Crystal; Symmetry; System; Method; Remark; Highest optical phonon frequency at Γ [cm^-1]
Th3Na; #221; -; PET-OMat-S (machine-learned potential); without LO-TO splitting; 185
ordered Sc0.6In0.4N; #12; -; DFT-PBEsol; without LO-TO splitting; 577
HfTi2CN2; #139; -; DFT-PBE; without LO-TO splitting; 627
CrTiC2; #166; -; DFT-PBEsol; without LO-TO splitting; 735
PtRu5; #59; -; DFT-PBEsol; without LO-TO splitting; 265
MgHg2Te3; I-4m2; -; SevenNet-l3i5 (machine-learned potential); without LO-TO splitting; 232
ordered Cs0.25K0.75Cl; #166; -; DFT-PBE; without LO-TO splitting; 179
BN; #187; 2D sheet, N = 2 layers; rev-vdW-DF2; without LO-TO splitting; 1344
ordered Rb0.5K0.5H; #166; -; PET-OMAD-S (machine-learned potential); without LO-TO splitting; 656
AlAgSSe; #9; -; PET-OMAD-S+D3(BJ) (machine-learned potential); without LO-TO splitting; 443
GaNi2As; #31; -; PET-OMat-S (machine-learned potential); without LO-TO splitting; 269
ordered Hf0.5Ti0.5GeSi; #5; -; PET-MAD-S 1.6 (machine-learned potential); without LO-TO splitting; 352
ZrTaN2; C2/m; -; DFT-PBEsol; without LO-TO splitting; 655
TiWO5; Pmn21; -; DFT-PBEsol; without LO-TO splitting; 978
ordered Hf0.5Zr0.5Si; #11; -; DFT-PBE; without LO-TO splitting; 392
Cu6Ni; #12; -; MACE-MPA-0 (machine-learned potential); without LO-TO splitting; 238